Calculations on NbO(CO3) in P4_2/mnm with r²SCAN+rVV10 yield a density of 3.18 g/cm³, an energy above competing phases of 338 meV/atom and a cohesive energy of 6.20 eV/atom.
With DFT (r2SCAN), we obtain for La6VN in P2/c an energy of formation of -0.26 eV per atom.
With DFT (r2SCAN), we obtain for Pd4In3Ge in Im-3m an energy of formation of -0.44 eV per atom.
With DFT (r2SCAN), we obtain for a Co3Zn(110) slab in Fm-3m a work function of 4.68 eV.
Calculations on MgWO3 in P-1 with DFT (r2SCAN) yield a bulk modulus of 185 GPa.
Calculations on Ba2YGaTe5 in Cmc2_1 (gap: G0W0, wavelength: 589, thickness: 500) with r²SCAN with independent particles and G0W0's gap, where absorption reaches 1 per μm yield a photon energy at which absorption reaches 1 per μm of 1.66 eV.
With DFT (r2SCAN), we obtain for Li2Hf4V3N9 in C2/m a largest atomic moment of 1.17 μB and a magnetisation of 0.00 T.
Calculations on Co2HfSnO6 in R3 with r²SCAN+U+rVV10 yield an energy of formation of -2.17 eV per atom.